RuCoNi2 [Imm2], -1.5% uniaxial strain along [001]; PBEsol; atomic volume 11.2 Å^3/atom
stannite Ag₂ZnSnS₄, under 3 GPa pressure; r2SCAN; atomic volume 21.9 Å^3/atom
Mo₄CrMn₃ [P4/mmm, #123]; r2SCAN (remark: doubtful); atomic volume 14.1 Å^3/atom
ordered HgSe₀.₈Te₀.₂ [Immm, #71]; PET-OMat-S (machine-learned potential); atomic volume 25.4 Å^3/atom
Ba₂Ag₄In₃Ga [P4̄m2, #115], uniaxial [110] strain of +1%; PBEsol; atomic volume 25.3 Å^3/atom
Cu₂MgGeS₂Te₂ [C2, #5]; r2SCAN; atomic volume 23.5 Å^3/atom
Ba₂SnSeS₆ [Pmn2₁, #31]; r2SCAN; atomic volume 26.0 Å^3/atom
LaGa₃ [I4/mmm, #139]; r2SCAN; atomic volume 21.7 Å^3/atom